Within r²SCAN+rVV10//rev-vdW-DF2, the reaction HI* → H* + I* on Rh(111) precovered with 3.0 PF3 per nm² (1.01 nm² cell) (remark: not checked against measurements; the slab's lower magnetic state isn't used) is found to have a reaction energy relative to isolated adsorbed species, without coadsorbate interactions of -2.09 eV. Within r²SCAN ΔSCF on r²SCAN+rVV10 geometries, a surface O atom (bonded to Si, and to Zr of the adsorbate; 0.5 Å below the adsorbate-free surface's top heavy atom; one of 3 alike) beside the adsorbed product of the step O-H* + (O)2Zr(C5H5)(NMe2)* → (O)3Zr(C5H5)* + HNMe2 (earlier: ZrCp(NMe2)3 binds at O-H and loses NMe2 as HNMe2, then the grafted group loses NMe2 as HNMe2 to another O-H) on amorphous SiO2 with 4.1 OH groups/nm² (surface coverage 0.69 nm⁻²) (remark: its lab check passed, but had no case like this; one small patch, and a learned potential made the glass; the surface is metastable, as it has a lower form; the product may have lower forms) is found to have a binding energy E_b of the oxygen 1s level with respect to the vacuum level of the surface without adsorbates (calibrated to one measured line) of 536.93 eV, a XPS chemical shift of O 1s from the substrate component of -1.27 eV, an O 1s initial-state shift vs. the substrate line of -0.62 eV and a core-hole screening contribution to the O 1s BE shift relative to the substrate signal of -0.65 eV. AlH(CH3)I adsorbed on Al/Cu-terminated θ-CuAl2(101) was studied in detailed balance with unit sticking on rev-vdW-DF2 (remark: this method missed its lab check on binding energies), where its log10(k_d/s⁻¹) for desorption at 200 °C equals 0.7, its log10(k_d/s⁻¹) for desorption at 300 °C equals 3.6 and its log10(k_d/s⁻¹) for desorption at 400 °C equals 5.6. Within r²SCAN+rVV10, the reaction N-SiH(NH2)2* + NH3 → N-Si(NH2)3* + H2 (co-reactant's ligand exchange; following N-H* + SiH2Cl2 → N-SiH2Cl* + HCl and then N-SiH2Cl* + NH3 → N-SiH2(NH2)* + HCl and then N-SiH2(NH2)* + NH3 → N-SiH(NH2)2* + H2; the grafted Si is bonded to one NH of the surface) on β-Si3N4(0001) slab with 6.0 NH2 and 6.0 NH surface sites per nm² (A_cell = 1.50 nm²) (remark: this method missed its lab check on barriers; a higher saddle may lie on the way) is found to have an energy barrier relative to the adsorbed reactants of 1.64 eV, an energy of the transition state with respect to the infinitely separated reactants of 1.25 eV and a reverse barrier height measured from the adsorbed product state of 1.82 eV. P on In's site near the interface of Al2O3 on In-terminated InP(001) (3.0 Å into the InP from interface 1, the upper cation-terminated (001) face of InP against Al2O3, at a site bonded to 4 P, Fermi level at the VBM of InP, against black P and tetragonal In) was studied in HISS (remark: one site in one model; includes a wider rearrangement of the stack; a hybrid's energy for a metal is a doubtful reference; not checked against measurements), where its formation energy of the defect with charge q = +2 equals 0.96 eV. Within r²SCAN, an O atom (bonded to 4 In; 2.75 Å from the defect) at an O vacancy (charge +2; the missing O was bonded to 4 In; nearest metals In at 2.3 Å, In at 2.4 Å, In at 2.5 Å, In at 2.6 Å and Ga at 3.5 Å) in amorphous oxide with a metal composition of In:Ga:Zn = 3:1:2 (remark: such values missed their lab check; a learned potential made the glass) is found to have a ¹⁷O quadrupolar coupling constant C_Q of -1.94 MHz and an asymmetry parameter η of the electric field gradient tensor of 0.87. the reaction Al(N(CH3)2)3* → Al(N(CH3)2)2* + N(CH3)2* on Al/Sc-terminated Al3Sc(111) precovered with 7.9 Br per nm² (2.03 nm² cell) was studied in RPBE//rev-vdW-DF2 (remark: the surface itself rearranges; the layer rearranges into a higher form than its reference, and a lower one may exist; only an estimate, as no saddle converged; it binds differently on the clean surface), where its ΔΔE_TS (covered − clean, each vs. gas phase) equals 3.00 eV. Within harmonic transition-state theory on RPBE//rev-vdW-DF2, the reaction Ni(iPr-dad)2* → Ni(CH3CH(CH3)NCHCHNC(CH3)CH3)(iPr-dad)* + H* on Ni/Si-terminated NiSi(111) precovered with 3.9 CH3 per nm² (1.54 nm² cell, iPr-dad: 1,4-diisopropyl-1,4-diazabutadiene) (remark: any barrier to entering the layer is left out; may be too fast, as any rise to the separated fragments isn't counted) is found to have a log10 of the unblocked reaction probability per gas-surface encounter at 300 °C (no blocking by the layer) of -25.0. A Be dopant on an Al site in AlTi2N [P63/mmc] was studied in optB86b-vdW on r²SCAN geometries (remark: not checked against measurements), where its solution energy of Be relative to bulk Be and bulk Al equals 1.24 eV. Within RPBE, a regular Si-O bond adjacent to the SiO2/Si(001) interface (0.7 Å into the amorphous SiO2 from interface 1, total charge 0, reaction: Si-O + NH3 → Si-NH2 + H-O) (remark: one path at one site in one model; the bonds that change differ from those named; not checked against measurements) is found to have an initial-state energy relative to the isolated neutral site and gas-phase NH3 of -0.03 eV and a final-state energy, E_FS, with the bare neutral site and NH3 in the gas phase as the energy zero of 1.72 eV. An In atom (bonded to 6 O; 3.69 Å from the defect) at interstitial H (charge -1; as H on metal; nearest metals Zn at 1.9 Å, In at 2.0 Å, Zn at 2.1 Å, Zn at 2.8 Å and In at 3.3 Å) in amorphous In-Zn oxide (In:Zn = 2:1) was studied in LAK on r²SCAN geometries (remark: such values missed their lab check, which had only other elements; a learned potential made the glass; usually not the lowest form at this charge), where its ¹¹⁵In nuclear quadrupole coupling constant (C_Q) equals -158 MHz. Ga/V-codoped ZrO2 in the antipolar Pbca phase, 9.38 cation% Ga and 9.38 cation% V (zero external stress, random alloy modelled by one Zr26Ga3V3O64 SQS) was studied in r²SCAN (remark: not checked against measurements), where its shortest lattice parameter of the pseudocubic cell equals 5.007 angstrom, its intermediate pseudocubic lattice parameter equals 5.082 angstrom and its maximum pseudocubic lattice parameter equals 5.236 angstrom. Within HSE06, the arsenic vacancy near the interface between HfO2 and In-terminated InAs(001) (interface 1, upper (001) surface of InAs, cation-terminated, adjoining HfO2: site 8.1 Å within InAs, bonded to 4 In) (remark: one site in one model) is found to have a net spin moment of the cell at charge +3 of 0.00 μB and a R_min(In-In) across the vacancy (charge +3) of 5.24 angstrom. the oxo-transfer reaction MoBr4 + N2O → MoOBr4 + N2 in the gas phase was studied in ωB97X-D3(BJ), where its Hirshfeld partial charge on the Mo atom of the first reactant equals 0.49 e, its separation between the N and O atoms of the second reactant's reacting bond equals 1.18 angstrom, its Mayer bond order of the reacting N-O bond in the second reactant equals 1.74 and its reaction-site N charge in the second reactant from Hirshfeld population analysis equals 0.22 e. Within RPBE//rev-vdW-DF2, the reaction 3 MoO2Cl2(g) + (CH3)3CNH2(g) → MoN(s) + 2 MoOCl3(g) + 4 CO(g) + 11/2 H2(g) (remark: this method missed its lab check, putting depositions too far uphill) is found to have a ΔE_elec of reaction of 8.85 eV, a Δ_rG at 200 °C, p_i = 1 bar for every gas of 2.50 eV, a Δ_rG at 300 °C, p_i = 1 bar for every gas of 1.46 eV and a Δ_rG at 400 °C, p_i = 1 bar for every gas of 0.40 eV. A N dopant on an O site adjacent to a P dopant on a Si site in HfSiO4 [I41/amd] (charge -1, spin 1/2, about C1 symmetry, nucleus: O with 1 Si at 1.61 Å and 2 Hf at 2.17 to 2.18 Å, 2.17 Å from the atom with the most spin) was studied in PBEsol on HSE06 geometries (remark: this charge is never the stable one; not a gapped ground state in this method; the sign means little, as η is near 1), where its quadrupolar coupling constant χ of oxygen-17 equals 2.48 MHz.